Relaxed structures from a DFT study of W(NtBu)2(NMe2)2 adsorbed on bare AlN(10-10)

They can include metastable forms and reference structures, such as a clean host or a free molecule. Learned potentials proposed many of the starting structures, and made any amorphous part.

A slab (Al88C12H30N92W), relaxed in r2SCAN+rVV10 with the first 88 atoms held:
223
Lattice="13.624 0 0 -4.8548 12.4616 0 0 0 33" pbc="T T F"
N 3.315 0.979 5
N 9.066 2.111 5
N 1.194 3.244 5
N 6.945 4.377 5
N -0.928 5.51 5
N 4.824 6.643 5
N 10.575 7.776 5
N 2.703 8.909 5
N 8.454 10.042 5
N 0.581 11.175 5
N 6.333 12.307 5
Al 12.464 1.041 5.201
Al 4.592 2.174 5.201
Al 10.343 3.307 5.201
Al 2.47 4.44 5.201
Al 8.222 5.573 5.201
Al 0.349 6.705 5.201
Al 6.101 7.838 5.201
Al -1.772 8.971 5.201
Al 3.979 10.104 5.201
Al -3.893 11.237 5.201
Al 1.858 12.37 5.201
N 0.442 0.414 5.84
Al 9.7 0.579 5.763
N 6.193 1.547 5.84
Al 1.828 1.712 5.763
N 11.944 2.68 5.84
Al 7.579 2.845 5.763
N 4.072 3.813 5.84
Al -0.294 3.978 5.763
N 9.823 4.946 5.84
Al 5.458 5.111 5.763
N 1.95 6.079 5.84
Al -2.415 6.244 5.763
N 7.702 7.212 5.84
Al 3.337 7.377 5.763
N -0.171 8.345 5.84
Al 9.088 8.509 5.763
N 5.581 9.477 5.84
Al 1.215 9.642 5.763
N -2.292 10.61 5.84
Al 6.967 10.775 5.763
N 3.459 11.743 5.84
Al -0.906 11.908 5.763
N 10.11 0.962 7.64
N 2.237 2.095 7.64
N 7.988 3.228 7.64
N 0.116 4.361 7.64
N 5.867 5.494 7.64
N -2.006 6.627 7.64
N 3.746 7.759 7.64
N 9.497 8.892 7.64
N 1.625 10.025 7.64
N 7.376 11.158 7.64
N -0.497 12.291 7.64
Al 5.735 1.119 7.68
Al 11.487 2.252 7.68
Al 3.614 3.384 7.68
Al 9.365 4.517 7.68
Al 1.493 5.65 7.68
Al 7.244 6.783 7.68
Al -0.628 7.916 7.68
Al 5.123 9.049 7.68
Al -2.75 10.182 7.68
Al 3.002 11.315 7.68
Al 8.753 12.447 7.68
N 7.236 0.398 8.535
Al 2.873 0.565 8.512
N 12.988 1.531 8.535
Al 8.625 1.698 8.512
N 5.115 2.664 8.535
Al 0.752 2.831 8.512
N 10.866 3.797 8.535
Al 6.503 3.964 8.512
N 2.994 4.929 8.535
Al -1.369 5.096 8.512
N 8.745 6.062 8.535
Al 4.382 6.229 8.512
N 0.872 7.195 8.535
Al 10.133 7.362 8.512
N 6.624 8.328 8.535
Al 2.261 8.495 8.512
N -1.249 9.461 8.535
Al 8.012 9.628 8.512
N 4.503 10.594 8.535
Al 0.14 10.761 8.512
N -3.37 11.727 8.535
Al 5.891 11.894 8.512
N 3.306 0.959 10.321
Al 12.557 1.131 10.344
N 9.056 2.102 10.314
Al 4.69 2.258 10.345
N 1.183 3.229 10.325
Al 10.441 3.398 10.342
N 6.933 4.357 10.327
N -0.94 5.494 10.323
Al 8.318 5.661 10.345
N 4.806 6.627 10.325
N 10.56 7.759 10.321
Al 6.197 7.925 10.341
N 2.677 8.903 10.333
Al -1.673 9.06 10.346
N 8.438 10.027 10.319
Al 4.066 10.199 10.347
N 0.568 11.157 10.316
Al -3.795 11.326 10.344
N 6.306 12.298 10.327
Al 1.945 12.454 10.335
Al 2.57 4.529 10.35
Al 0.447 6.8 10.35
N 0.422 0.4 11.211
Al 9.661 0.572 11.193
N 6.189 1.524 11.223
Al 1.807 1.681 11.175
N 11.924 2.663 11.219
Al 7.571 2.814 11.191
N 4.058 3.788 11.228
Al -0.319 3.951 11.176
N 9.805 4.928 11.218
Al 5.432 5.082 11.176
N 1.933 6.058 11.224
Al 11.186 6.22 11.177
N 7.681 7.192 11.219
Al 3.303 7.355 11.177
N -0.192 8.324 11.222
Al 9.062 8.483 11.173
N 5.561 9.458 11.202
Al 1.169 9.628 11.215
N -2.317 10.586 11.207
Al 6.936 10.749 11.164
N 3.424 11.741 11.229
Al -0.929 11.863 11.189
N 10.098 0.988 13.019
Al 5.732 1.142 13.044
N 2.258 2.106 13.027
N 8.007 3.219 13.014
N 0.136 4.375 13.021
N 5.889 5.511 13.021
N -1.979 6.647 13.016
N 3.767 7.781 13.017
N 9.518 8.906 13.008
N 1.629 10.055 13.049
N 7.399 11.176 13
N -0.479 12.305 12.98
Al 0.014 0.008 13.081
Al 11.502 2.273 13.087
Al 3.644 3.403 13.105
Al 9.386 4.536 13.083
Al 1.52 5.679 13.103
Al 7.276 6.812 13.097
Al -0.599 7.974 13.106
Al 5.159 9.076 13.064
Al -2.701 10.201 13.083
Al 3.025 11.315 13.067
Al 2.783 0.452 13.64
Al 0.649 2.729 13.648
Al 6.419 3.869 13.64
Al -1.468 5.006 13.646
Al 10.044 7.272 13.65
Al 7.924 9.542 13.641
Al 5.803 11.818 13.614
Al 4.284 6.141 13.651
Al 2.162 8.415 13.662
N 4.534 10.618 13.808
N -3.366 11.729 13.842
N 12.991 1.537 13.857
Al 8.589 1.667 13.87
N 5.144 2.664 13.876
N 10.877 3.81 13.866
N 3.012 4.941 13.868
N 8.764 6.073 13.863
N 0.888 7.212 13.869
N 6.64 8.35 13.861
N -1.228 9.495 13.865
Al 0.076 10.744 13.89
N 7.206 0.389 13.957
H 4.246 0.887 15.527
H 4.237 8.947 15.707
N 0.411 11.478 15.715
H -1.688 11.883 15.744
N 8.649 1.781 15.787
H 8.789 3.907 15.838
H 7.117 3.242 15.934
C -0.737 12.371 16.017
W 7.132 0.142 16.083
H 10.39 0.612 16.077
H 10.651 2.366 16.149
C 8.163 3.101 16.238
C 9.963 1.558 16.416
H 1.024 9.573 16.414
H 5.859 10.634 16.427
H -0.713 9.866 16.511
C 0.271 10.325 16.643
N 3.281 11.255 16.562
H 2.762 8.579 16.663
C 3.808 8.893 16.709
H 4.073 0.122 17.086
H 8.167 3.157 17.327
H 4.353 8.14 17.284
C 3.952 10.27 17.375
C 5.445 10.617 17.437
N 6.479 0.937 17.526
H 9.862 1.5 17.506
H 0.399 10.647 17.68
H 5.601 11.584 17.915
H 4.334 2.488 17.967
H 5.974 9.854 18.011
H 5.775 3.501 18.06
C 5.206 2.728 18.578
C 6.069 1.478 18.795
H 2.312 9.968 18.763
C 3.366 10.247 18.788
H 4.341 0.164 19.065
H 7.893 2.623 19.167
H 3.452 11.233 19.247
H 3.901 9.524 19.408
H 4.863 3.133 19.533
C 5.268 0.424 19.576
C 7.307 1.833 19.634
H 1.006 11.979 19.704
H 7.945 0.957 19.756
H 5.009 0.814 20.563
H 6.999 2.18 20.622

A slab (Al88C12H30N92W), relaxed in r2SCAN+rVV10 with the first 88 atoms held:
223
Lattice="13.624 0 0 -4.8548 12.4616 0 0 0 33" pbc="T T F"
N 3.315 0.979 5
N 9.066 2.111 5
N 1.194 3.244 5
N 6.945 4.377 5
N -0.928 5.51 5
N 4.824 6.643 5
N 10.575 7.776 5
N 2.703 8.909 5
N 8.454 10.042 5
N 0.581 11.175 5
N 6.333 12.307 5
Al 12.464 1.041 5.201
Al 4.592 2.174 5.201
Al 10.343 3.307 5.201
Al 2.47 4.44 5.201
Al 8.222 5.573 5.201
Al 0.349 6.705 5.201
Al 6.101 7.838 5.201
Al -1.772 8.971 5.201
Al 3.979 10.104 5.201
Al -3.893 11.237 5.201
Al 1.858 12.37 5.201
N 0.442 0.414 5.84
Al 9.7 0.579 5.763
N 6.193 1.547 5.84
Al 1.828 1.712 5.763
N 11.944 2.68 5.84
Al 7.579 2.845 5.763
N 4.072 3.813 5.84
Al -0.294 3.978 5.763
N 9.823 4.946 5.84
Al 5.458 5.111 5.763
N 1.95 6.079 5.84
Al -2.415 6.244 5.763
N 7.702 7.212 5.84
Al 3.337 7.377 5.763
N -0.171 8.345 5.84
Al 9.088 8.509 5.763
N 5.581 9.477 5.84
Al 1.215 9.642 5.763
N -2.292 10.61 5.84
Al 6.967 10.775 5.763
N 3.459 11.743 5.84
Al -0.906 11.908 5.763
N 10.11 0.962 7.64
N 2.237 2.095 7.64
N 7.988 3.228 7.64
N 0.116 4.361 7.64
N 5.867 5.494 7.64
N -2.006 6.627 7.64
N 3.746 7.759 7.64
N 9.497 8.892 7.64
N 1.625 10.025 7.64
N 7.376 11.158 7.64
N -0.497 12.291 7.64
Al 5.735 1.119 7.68
Al 11.487 2.252 7.68
Al 3.614 3.384 7.68
Al 9.365 4.517 7.68
Al 1.493 5.65 7.68
Al 7.244 6.783 7.68
Al -0.628 7.916 7.68
Al 5.123 9.049 7.68
Al -2.75 10.182 7.68
Al 3.002 11.315 7.68
Al 8.753 12.447 7.68
N 7.236 0.398 8.535
Al 2.873 0.565 8.512
N 12.988 1.531 8.535
Al 8.625 1.698 8.512
N 5.115 2.664 8.535
Al 0.752 2.831 8.512
N 10.866 3.797 8.535
Al 6.503 3.964 8.512
N 2.994 4.929 8.535
Al -1.369 5.096 8.512
N 8.745 6.062 8.535
Al 4.382 6.229 8.512
N 0.872 7.195 8.535
Al 10.133 7.362 8.512
N 6.624 8.328 8.535
Al 2.261 8.495 8.512
N -1.249 9.461 8.535
Al 8.012 9.628 8.512
N 4.503 10.594 8.535
Al 0.14 10.761 8.512
N -3.37 11.727 8.535
Al 5.891 11.894 8.512
N 3.304 0.951 10.334
Al 12.563 1.129 10.341
N 9.053 2.091 10.32
Al 4.682 2.264 10.344
N 1.18 3.233 10.326
Al 10.441 3.394 10.343
N 6.925 4.364 10.319
Al 2.563 4.537 10.349
N -0.944 5.502 10.319
Al 8.317 5.664 10.344
N 4.801 6.633 10.323
Al 0.439 6.802 10.347
N 10.558 7.765 10.316
Al 6.2 7.927 10.347
N 2.672 8.901 10.333
Al -1.683 9.054 10.335
N 8.451 10.015 10.332
Al 4.073 10.188 10.344
N 0.567 11.164 10.317
Al -3.79 11.319 10.346
N 6.324 12.286 10.322
Al 1.953 12.459 10.339
N 0.429 0.394 11.21
Al 9.673 0.543 11.168
N 6.17 1.529 11.204
Al 1.806 1.686 11.176
N 11.933 2.659 11.21
Al 7.55 2.819 11.166
N 4.047 3.8 11.217
Al -0.324 3.96 11.176
N 9.8 4.921 11.197
Al 5.428 5.089 11.175
N 1.921 6.069 11.23
Al 11.164 6.221 11.182
N 7.679 7.191 11.216
Al 3.302 7.357 11.177
N -0.196 8.347 11.232
Al 9.07 8.462 11.215
N 5.56 9.457 11.219
Al 1.178 9.647 11.21
N -2.296 10.576 11.234
Al 6.947 10.738 11.176
N 3.437 11.719 11.211
Al -0.91 11.87 11.212
N 10.138 0.968 13.004
N 2.262 2.12 13.021
N 8.009 3.246 12.993
N 0.13 4.388 13.03
N 5.884 5.519 13.01
N -1.989 6.638 12.969
N 3.753 7.785 13.021
Al -0.61 7.909 13.043
N 1.6 10.06 13.046
N 7.405 11.168 13.015
N -0.461 12.275 13.038
Al 0.018 0.015 13.069
Al 5.762 1.144 13.066
Al 11.517 2.271 13.079
Al 3.645 3.424 13.095
Al 9.389 4.557 13.069
Al 1.514 5.687 13.107
Al 7.299 6.803 13.096
N 9.525 8.89 13.054
Al 5.153 9.07 13.095
Al -2.759 10.209 13.056
Al 3.02 11.335 13.078
Al 2.809 0.483 13.645
Al 8.54 1.616 13.624
Al 0.655 2.743 13.649
Al 6.419 3.883 13.64
Al -1.492 5.011 13.641
Al 5.797 11.792 13.641
Al 4.29 6.148 13.651
Al 2.159 8.434 13.652
Al 7.92 9.524 13.671
N 7.261 0.423 13.827
N 5.14 2.684 13.839
N 10.867 3.791 13.83
N 8.77 6.067 13.846
N -3.333 11.753 13.829
N 13.008 1.538 13.859
N 3.006 4.957 13.871
N 0.872 7.236 13.885
Al 10.108 7.279 13.886
N 6.634 8.332 13.867
N 4.511 10.606 13.854
N -1.286 9.432 13.975
Al 0.133 10.765 13.995
H 8.767 11.159 15.443
H -0.961 6.351 15.484
H 5.633 0.884 15.675
H 11.131 5.375 15.716
N -2.754 7.497 15.678
N 0.008 10.714 15.868
H 2.578 11.626 15.855
C -1.947 6.298 15.978
W -1.46 9.43 16.013
H 1.599 0.38 16.266
H 0.892 7.737 16.277
H 9.003 8.206 16.39
H 9.218 6.464 16.519
C 8.493 10.911 16.473
C 5.214 0.559 16.625
H 4.134 0.726 16.614
C 9.727 7.428 16.62
H 8.068 9.908 16.554
N -2.805 10.228 16.779
C 2.185 11.318 16.824
H 7.733 11.623 16.803
C 0.672 11.549 16.9
H -1.73 6.227 17.047
H 2.417 10.263 16.988
C 1.43 0.068 17.297
C 0.591 7.761 17.327
C -3.857 11.061 17.317
H 5.641 1.197 17.404
N -0.69 8.428 17.497
H 2.695 11.901 17.596
H 0.636 0.688 17.719
H 0.533 6.721 17.67
H 10.059 7.559 17.654
H 2.338 0.214 17.881
H 1.364 8.269 17.919
C 0.221 11.224 18.328
H -0.866 11.238 18.425
H 0.584 10.249 18.648
C -1.202 8.246 18.84
H 9.201 9.574 18.8
C -4.13 10.624 18.761
H -2.133 8.787 18.975
H 0.636 11.971 19.007
H -1.37 7.182 19.055
H 8.68 11.224 19.174
H -3.246 10.771 19.383
H -0.473 8.612 19.576

A slab (Al88C12H30N92W), relaxed in r2SCAN+rVV10 with the first 88 atoms held:
223
Lattice="13.624 0 0 -4.8548 12.4616 0 0 0 33" pbc="T T F"
N 3.315 0.979 5
N 9.066 2.111 5
N 1.194 3.244 5
N 6.945 4.377 5
N -0.928 5.51 5
N 4.824 6.643 5
N 10.575 7.776 5
N 2.703 8.909 5
N 8.454 10.042 5
N 0.581 11.175 5
N 6.333 12.307 5
Al 12.464 1.041 5.201
Al 4.592 2.174 5.201
Al 10.343 3.307 5.201
Al 2.47 4.44 5.201
Al 8.222 5.573 5.201
Al 0.349 6.705 5.201
Al 6.101 7.838 5.201
Al -1.772 8.971 5.201
Al 3.979 10.104 5.201
Al -3.893 11.237 5.201
Al 1.858 12.37 5.201
N 0.442 0.414 5.84
Al 9.7 0.579 5.763
N 6.193 1.547 5.84
Al 1.828 1.712 5.763
N 11.944 2.68 5.84
Al 7.579 2.845 5.763
N 4.072 3.813 5.84
Al -0.294 3.978 5.763
N 9.823 4.946 5.84
Al 5.458 5.111 5.763
N 1.95 6.079 5.84
Al -2.415 6.244 5.763
N 7.702 7.212 5.84
Al 3.337 7.377 5.763
N -0.171 8.345 5.84
Al 9.088 8.509 5.763
N 5.581 9.477 5.84
Al 1.215 9.642 5.763
N -2.292 10.61 5.84
Al 6.967 10.775 5.763
N 3.459 11.743 5.84
Al -0.906 11.908 5.763
N 10.11 0.962 7.64
N 2.237 2.095 7.64
N 7.988 3.228 7.64
N 0.116 4.361 7.64
N 5.867 5.494 7.64
N -2.006 6.627 7.64
N 3.746 7.759 7.64
N 9.497 8.892 7.64
N 1.625 10.025 7.64
N 7.376 11.158 7.64
N -0.497 12.291 7.64
Al 5.735 1.119 7.68
Al 11.487 2.252 7.68
Al 3.614 3.384 7.68
Al 9.365 4.517 7.68
Al 1.493 5.65 7.68
Al 7.244 6.783 7.68
Al -0.628 7.916 7.68
Al 5.123 9.049 7.68
Al -2.75 10.182 7.68
Al 3.002 11.315 7.68
Al 8.753 12.447 7.68
N 7.236 0.398 8.535
Al 2.873 0.565 8.512
N 12.988 1.531 8.535
Al 8.625 1.698 8.512
N 5.115 2.664 8.535
Al 0.752 2.831 8.512
N 10.866 3.797 8.535
Al 6.503 3.964 8.512
N 2.994 4.929 8.535
Al -1.369 5.096 8.512
N 8.745 6.062 8.535
Al 4.382 6.229 8.512
N 0.872 7.195 8.535
Al 10.133 7.362 8.512
N 6.624 8.328 8.535
Al 2.261 8.495 8.512
N -1.249 9.461 8.535
Al 8.012 9.628 8.512
N 4.503 10.594 8.535
Al 0.14 10.761 8.512
N -3.37 11.727 8.535
Al 5.891 11.894 8.512
Al 6.808 -0.001 10.347
N 3.299 0.97 10.323
Al 12.56 1.132 10.345
N 9.049 2.097 10.321
Al 4.687 2.27 10.349
N 1.173 3.236 10.321
Al 10.439 3.398 10.347
N 6.927 4.365 10.324
Al 2.561 4.533 10.345
N -0.945 5.497 10.316
Al 8.323 5.662 10.349
N 4.801 6.633 10.326
Al 0.438 6.787 10.335
N 10.57 7.749 10.333
Al 6.196 7.925 10.345
N 2.69 8.899 10.314
Al -1.671 9.052 10.347
N 8.441 10.022 10.323
Al 4.075 10.195 10.342
N 0.569 11.153 10.329
Al -3.799 11.327 10.339
N 6.318 12.289 10.322
N 0.426 0.394 11.214
Al 9.673 0.554 11.174
N 6.173 1.533 11.22
Al 1.795 1.694 11.175
N 11.919 2.656 11.207
Al 7.554 2.823 11.178
N 4.046 3.802 11.227
Al -0.34 3.957 11.189
N 9.802 4.924 11.222
Al 5.427 5.089 11.175
N 1.927 6.077 11.223
Al 11.193 6.197 11.215
N 7.681 7.192 11.221
Al 3.304 7.371 11.191
N -0.175 8.311 11.23
Al 9.065 8.474 11.175
N 5.559 9.457 11.217
Al 1.204 9.607 11.194
N -2.31 10.593 11.202
Al 6.939 10.743 11.172
N 3.439 11.724 11.219
Al -0.934 11.885 11.168
N 10.127 0.977 13.01
N 2.251 2.121 13.025
N 8.011 3.249 13.018
N 0.131 4.377 12.98
N 5.881 5.516 13.018
Al 1.515 5.647 13.044
N 3.734 7.781 13.014
N 9.518 8.905 13.015
N 1.647 10.019 13.02
N 7.395 11.166 13.011
N -0.478 12.325 13.009
Al 0.008 0.008 13.086
Al 5.765 1.156 13.097
Al 11.511 2.295 13.085
Al 3.637 3.419 13.105
Al 9.427 4.538 13.106
N -1.976 6.628 13.05
Al 7.276 6.804 13.097
Al -0.628 7.94 13.067
Al 5.14 9.067 13.082
Al -2.724 10.212 13.062
Al 3.025 11.335 13.089
Al 2.771 0.478 13.645
Al 0.634 2.748 13.64
Al 4.281 6.155 13.641
Al 7.912 9.527 13.645
Al 0.055 10.683 13.616
Al 5.794 11.801 13.641
Al 8.532 1.609 13.652
Al 6.413 3.88 13.653
Al 10.045 7.264 13.662
N 12.993 1.532 13.843
N -1.223 9.494 13.806
N 7.252 0.41 13.862
N 5.13 2.689 13.869
N 10.903 3.813 13.866
Al -1.389 5.032 13.891
N 2.996 4.962 13.877
N 8.761 6.071 13.869
N 6.629 8.337 13.863
Al 2.224 8.465 13.87
N 4.517 10.603 13.865
N -3.354 11.735 13.856
N 0.86 7.168 13.957
H 1.175 4.186 15.522
H -0.352 3.197 15.744
N -0.632 5.315 15.716
H -2.93 9.269 15.689
N 2.336 8.521 15.788
H 4.467 8.524 15.843
H 3.697 6.899 15.938
C 0.193 4.117 16.015
W 0.605 7.11 16.083
H 1.28 10.333 16.073
C 3.622 7.951 16.241
H 3.048 10.481 16.151
H 11.126 6.037 16.418
C 2.196 9.846 16.416
H -1.162 10.801 16.4
H 11.322 4.287 16.518
C -1.788 5.244 16.647
N -0.682 8.194 16.556
H 10.239 7.826 16.658
C -3.011 8.853 16.695
H 0.405 4.06 17.083
H 3.676 7.951 17.331
H 9.891 9.447 17.261
C -1.629 8.925 17.362
C -1.2 10.396 17.413
N 1.353 6.413 17.531
H 2.129 9.75 17.505
H -1.457 5.356 17.682
H -0.224 10.501 17.888
H 2.757 4.171 17.993
H -1.93 10.971 17.985
H 3.862 5.543 18.075
C 3.053 5.031 18.596
C 1.862 5.976 18.804
H -2.022 7.313 18.761
C -1.688 8.351 18.779
H 0.43 4.344 19.073
H 3.129 7.717 19.175
H -0.7 8.388 19.241
H -2.384 8.928 19.393
H 3.433 4.671 19.555
C 0.754 5.251 19.584
C 2.295 7.192 19.637
H -0.109 5.906 19.711
H 1.465 7.891 19.746
H 1.123 4.965 20.572
H 2.61 6.868 20.631

A slab (Al88C12H30N92W), relaxed in r2SCAN+rVV10 with the first 88 atoms held:
223
Lattice="13.624 0 0 -4.8548 12.4616 0 0 0 33" pbc="T T F"
N 3.315 0.979 5
N 9.066 2.111 5
N 1.194 3.244 5
N 6.945 4.377 5
N -0.928 5.51 5
N 4.824 6.643 5
N 10.575 7.776 5
N 2.703 8.909 5
N 8.454 10.042 5
N 0.581 11.175 5
N 6.333 12.307 5
Al 12.464 1.041 5.201
Al 4.592 2.174 5.201
Al 10.343 3.307 5.201
Al 2.47 4.44 5.201
Al 8.222 5.573 5.201
Al 0.349 6.705 5.201
Al 6.101 7.838 5.201
Al -1.772 8.971 5.201
Al 3.979 10.104 5.201
Al -3.893 11.237 5.201
Al 1.858 12.37 5.201
N 0.442 0.414 5.84
Al 9.7 0.579 5.763
N 6.193 1.547 5.84
Al 1.828 1.712 5.763
N 11.944 2.68 5.84
Al 7.579 2.845 5.763
N 4.072 3.813 5.84
Al -0.294 3.978 5.763
N 9.823 4.946 5.84
Al 5.458 5.111 5.763
N 1.95 6.079 5.84
Al -2.415 6.244 5.763
N 7.702 7.212 5.84
Al 3.337 7.377 5.763
N -0.171 8.345 5.84
Al 9.088 8.509 5.763
N 5.581 9.477 5.84
Al 1.215 9.642 5.763
N -2.292 10.61 5.84
Al 6.967 10.775 5.763
N 3.459 11.743 5.84
Al -0.906 11.908 5.763
N 10.11 0.962 7.64
N 2.237 2.095 7.64
N 7.988 3.228 7.64
N 0.116 4.361 7.64
N 5.867 5.494 7.64
N -2.006 6.627 7.64
N 3.746 7.759 7.64
N 9.497 8.892 7.64
N 1.625 10.025 7.64
N 7.376 11.158 7.64
N -0.497 12.291 7.64
Al 5.735 1.119 7.68
Al 11.487 2.252 7.68
Al 3.614 3.384 7.68
Al 9.365 4.517 7.68
Al 1.493 5.65 7.68
Al 7.244 6.783 7.68
Al -0.628 7.916 7.68
Al 5.123 9.049 7.68
Al -2.75 10.182 7.68
Al 3.002 11.315 7.68
Al 8.753 12.447 7.68
N 7.236 0.398 8.535
Al 2.873 0.565 8.512
N 12.988 1.531 8.535
Al 8.625 1.698 8.512
N 5.115 2.664 8.535
Al 0.752 2.831 8.512
N 10.866 3.797 8.535
Al 6.503 3.964 8.512
N 2.994 4.929 8.535
Al -1.369 5.096 8.512
N 8.745 6.062 8.535
Al 4.382 6.229 8.512
N 0.872 7.195 8.535
Al 10.133 7.362 8.512
N 6.624 8.328 8.535
Al 2.261 8.495 8.512
N -1.249 9.461 8.535
Al 8.012 9.628 8.512
N 4.503 10.594 8.535
Al 0.14 10.761 8.512
N -3.37 11.727 8.535
Al 5.891 11.894 8.512
N 3.293 0.966 10.333
Al 12.561 1.13 10.349
N 9.044 2.101 10.319
N 1.169 3.242 10.337
Al 10.439 3.397 10.345
N 6.917 4.367 10.331
Al 2.567 4.512 10.306
N -0.931 5.485 10.329
Al 8.322 5.661 10.349
N 4.807 6.639 10.327
Al 0.424 6.8 10.305
N 10.572 7.744 10.332
Al 6.204 7.927 10.339
N 2.688 8.912 10.312
N 8.445 10.013 10.323
Al 4.072 10.206 10.341
N 0.56 11.147 10.327
Al -3.79 11.318 10.347
N 6.314 12.289 10.322
Al 1.938 12.457 10.346
Al 4.676 2.264 10.355
Al -1.665 9.048 10.36
N 1.969 6.098 11.105
N 0.424 0.385 11.205
Al 9.662 0.552 11.169
N 6.156 1.532 11.229
Al 1.781 1.689 11.198
N 11.922 2.663 11.212
Al 7.542 2.815 11.174
N 4.031 3.817 11.245
Al -0.339 3.946 11.234
N 9.802 4.922 11.214
Al 5.421 5.101 11.181
Al 11.198 6.196 11.215
N 7.676 7.187 11.224
Al 3.335 7.416 11.19
N -0.168 8.291 11.249
Al 9.071 8.469 11.185
N 5.557 9.449 11.203
Al 1.2 9.609 11.218
N -2.306 10.579 11.225
Al 6.941 10.74 11.169
N 3.425 11.732 11.206
Al -0.93 11.873 11.194
Al 1.532 5.691 12.801
N 10.122 0.991 12.991
N 2.238 2.109 13.018
N 7.989 3.244 13.009
N 5.831 5.516 13.045
N -1.974 6.615 13.037
N 9.522 8.889 13.03
N 1.629 9.999 13.013
N 7.408 11.164 12.998
N -0.477 12.293 13.043
Al 0.013 0.014 13.078
Al 5.747 1.144 13.114
Al 11.516 2.286 13.082
Al 3.601 3.393 13.091
N 0.152 4.421 13.083
Al 9.401 4.529 13.082
Al 7.262 6.807 13.099
N 3.734 7.787 13.053
Al -0.589 7.903 13.105
Al 5.152 9.076 13.075
Al -2.705 10.182 13.101
Al 3.005 11.326 13.076
Al 2.767 0.467 13.646
Al 8.529 1.606 13.641
Al 6.399 3.876 13.648
Al 7.92 9.532 13.647
Al 5.812 11.823 13.612
Al 4.251 6.173 13.69
Al 10.05 7.249 13.675
Al 0.072 10.658 13.74
N 12.989 1.531 13.819
N 8.745 6.058 13.844
N 4.537 10.63 13.778
N 7.247 0.412 13.86
Al 0.676 2.746 13.852
N 5.101 2.702 13.878
N 10.862 3.791 13.867
Al -1.472 5.032 13.922
N 2.878 4.988 13.916
N 0.985 7.083 13.95
N 6.632 8.342 13.868
N -1.217 9.434 13.861
N -3.357 11.722 13.857
Al 2.268 8.521 14.008
W 1.094 5.5 15.364
H 3.297 3.186 15.652
N 1.159 3.333 15.656
N -0.742 5.554 15.704
H 10.254 6.718 15.736
H 0.833 10.696 15.655
H -1.963 7.895 15.756
N 2.353 9.16 15.768
H 0.255 9.007 15.894
H 2.427 1.669 15.994
C 2.426 2.762 16.146
H 4.39 9.595 16.106
C 1.084 9.671 16.145
H 3.354 11.003 16.139
H -0.881 3.03 16.177
C -2.528 7.14 16.314
H 10.599 4.362 16.359
H 4.119 7.479 16.366
C 3.404 9.939 16.408
H 4.617 5.754 16.453
C 0.107 2.835 16.581
H 0.214 1.752 16.69
C -1.64 5.978 16.806
N 1.996 5.97 16.763
C 4.283 6.627 17.026
H 2.511 2.918 17.223
C 11.061 4.828 17.233
H 10.625 7.633 17.168
H 1.019 9.939 17.211
H 3.32 9.866 17.503
H 0.212 3.31 17.562
H 5.078 6.886 17.728
H 11.608 4.07 17.792
C 2.985 6.277 17.769
H -0.247 7.346 17.756
H 10.277 5.225 17.881
C -0.843 6.468 18.009
H 2.166 8.256 17.995
H 3.739 4.265 18.132
H -0.168 5.689 18.367
C 2.497 7.442 18.632
C 3.228 5.062 18.671
H -1.527 6.73 18.819
H 2.286 4.679 19.068
H 1.671 7.121 19.268
H 3.31 7.789 19.271
H 3.857 5.364 19.51

The free adsorbate (C12H30N4W), relaxed in r2SCAN+rVV10:
47
C12H30N4W
W 0.19 -0.165 -0.72
C -1.614 3.191 0.343
C -2.096 1.736 0.368
C -3.451 1.623 -0.342
C -2.227 1.255 1.816
N -1.145 0.926 -0.338
H -1.514 3.54 -0.686
H -0.64 3.272 0.829
H -2.321 3.841 0.864
H -3.792 0.587 -0.339
H -4.201 2.239 0.16
H -3.364 1.956 -1.377
H -1.262 1.323 2.322
H -2.553 0.214 1.838
H -2.952 1.861 2.363
C 0.254 -1.86 2.727
C 1.446 -1.266 1.97
C 1.962 -0.019 2.696
C 2.567 -2.308 1.866
N 1.037 -0.904 0.642
H -0.547 -1.124 2.803
H -0.131 -2.733 2.198
H 0.55 -2.164 3.734
H 2.798 0.419 2.147
H 1.17 0.728 2.765
H 2.298 -0.27 3.705
H 2.211 -3.195 1.34
H 2.908 -2.607 2.86
H 3.416 -1.899 1.316
C 0.033 -2.941 -1.898
N -0.559 -1.62 -1.807
C -1.764 -1.515 -2.606
H 0.916 -3.011 -1.265
H -0.684 -3.712 -1.58
H 0.328 -3.172 -2.931
H -2.213 -0.531 -2.493
H -2.501 -2.271 -2.3
H -1.548 -1.68 -3.671
C 1.189 2.018 -2.551
N 1.525 0.888 -1.705
C 2.954 0.641 -1.685
H 0.117 2.208 -2.528
H 1.486 1.834 -3.592
H 1.71 2.925 -2.214
H 3.189 -0.184 -1.015
H 3.497 1.534 -1.344
H 3.327 0.392 -2.687
